Simulation summary

According to PET-OMat-S (machine-learned potential), half-Heusler HfIrAs (F-43m) has an aggregate compressional wave velocity V_P of 4.399 km s⁻¹, a transverse elastic wave velocity in the polycrystal of 2.100 km s⁻¹ and a Θ_D (elastic) of 262.4 K. At the PET-OMat-S (machine-learned potential) level, MgScIrNi (F-43m) shows a G_H of 47.85 GPa, a Young's modulus (Voigt–Reuss–Hill average) of 127.4 GPa, a single-crystal elastic constant C11 of 159.2 GPa, a single-crystal elastic constant C12 of 108.9 GPa, a single-crystal elastic constant C44 of 73.54 GPa and a Voigt-Reuss-Hill Poisson ratio ν_VRH of 0.331. According to r²SCAN, stannite Cu2ZnSiTe4 has a minimum optical phonon frequency ω_min at the Γ point (imaginary modes negative) of 57.12 cm-1, an orientation-averaged phonon thermal conductivity at room temperature of 9.030 W/(m·K), a lattice thermal conductivity perpendicular to the c axis at room temperature of 9.561 W/(m·K), a lattice thermal conductivity in the c direction at room temperature of 7.967 W/(m·K) and an isotropic average of the lattice thermal conductivity tensor at room temperature in the absence of isotopic disorder of 9.297 W/(m·K). According to GGA-PBEsol, Hf2In2N (R-3m) has a mean atomic volume of 18.2 Å^3/atom. At the HSEsol level, W2S3O3 (C2/m) shows a mean atomic volume of 20.6 Å^3/atom. According to r²SCAN, Ga3Al2As3P2 (Cm) (+2.25% shear strain between [001] and [010]) (remark: without LO-TO splitting) has a top zone-centre optical mode of 432 cm-1. According to TPSS, ScAl5N6 (P3m1) has a hole effective mass m_h* harmonically averaged over directions of 1.400 mₑ. At the TASK level, Na2LaO6I (R-3) shows a computed smallest direct gap of 4.090 eV. According to r²SCAN, titanium orthosilicate (Pmc21) has a theoretical density of 2.912 g cm⁻³, a mean nearest-neighbour (NN) spacing of 1.734 Å, a unit cell dimension a of 3.632 Å, a cell length b of 8.164 Å, a c lattice constant of 5.383 Å and a Si-site bond length averaged over the 5 nearest neighbours of 1.731 Å. According to DFT-LDA, GaAl2BP4 (Amm2) has an E_form of -0.36 eV/atom. According to r²SCAN+D3(BJ), HfZrS4 (P-3m1) (1 + 1 superlattice) has an orientation-averaged phonon thermal conductivity at room temperature of 11.57 W/(m·K), a lattice thermal conductivity perpendicular to the c axis at room temperature of 16.60 W/(m·K) and an isotropic average of the lattice thermal conductivity tensor at room temperature in the absence of isotopic disorder of 11.73 W/(m·K). According to OFR2, CdSnO2 (I-42d) (on the lattice of CdZnO2) has a computed electronic band gap of 0.00 eV.